DFT results

crystal & space group & case & method & remark & result & experiment \\
\hline
Pd$_3$Mg$_7$ & No. 229 & on the lattice of Pd3In7 & r2SCAN & doubtful & N(E) within ~0.4 eV of E$_F$ 0.369 states/eV per atom & - \\
Ti$_5$Pb$_3$ & No. 65 & - & PET-OMat-S (machine-learned potential) & - & arithmetic mean of the Voigt and Reuss shear moduli 20.99 GPa; aggregate Young's modulus Y (VRH) 58.53 GPa; VRH Poisson's ratio 0.394; polycrystalline longitudinal sound velocity 3.653 km/s; polycrystalline transverse sound velocity 1.526 km/s; Debye temperature Θ$_D$ from the average sound velocity 189.9 K & - \\
Sc2O3 & R-3c & - & PBEsol & - & computed band gap E$_g$ 4.17 eV & Sc2O3 (cubic, Ia-3): band gap 6.0 eV \\
Ti$_3$S$_3$Se$_2$Te & No. 156 & - & rev-vdW-DF2 & - & volume 21.0 Å^3/atom & - \\